[r2SCAN+rVV10] free-standing (111) slab of polar orthorhombic (Pca21) ZrO2 with 6 cation layers, P ∥ c, OH⁻(ads) on the P+ face and H⁺(ads) on the P− face, 1 of each per 46 Å² cell (remark: not checked against measurements): surface energy (mean of both faces, relative to the crystal and free H2O at 0 K) = 1.17 J/m², energy relative to the bulk monoclinic (P21/c) phase and free H2O at 0 K = 312.6 meV per cation, energy of the crystal that it was cut from relative to the bulk monoclinic (P21/c) phase = 34.8 meV per cation, energy change from the bare film (per pair of charges put on the faces, taking up H2O, negative if favorable) = -2.581 eV
[r2SCAN+rVV10] hydroxylated α-Al2O3(0001) surface with 15.3 nm⁻² of bridging OH, reaction O-H* + ZnMe2 → O-ZnMe* + CH4 (first ligand exchange), cell area 1.37 nm²: length of the new Zn-O bond in the product = 1.86 Å